Calculated properties

Within r²SCAN, Ag solute at the Σ3 (112)[1-10] STGB in fcc Ir (Ir-site substitution at the loosest site, GB area per solute 0.72 nm²) (remark: this method missed its lab check) is found to have a segregation energy relative to a substitutional site in bulk Ir (negative = favorable segregation) of -0.45 eV.
Mn at the coincidence interface of Ir(111) with N-terminated WC-type TaN(0001) (one solute atom per 1.02 nm², matched at 16:13 surface cells, rotated by 13.9°, TaN strained by 2.7% and 2.7%) was studied in r²SCAN (remark: not checked against measurements; an idealized interface, with no sites tried inside the TaN), where its E_seg at the most favorable segregation site, relative to a substitutional site in bulk Ir (negative if bound) equals -0.88 eV.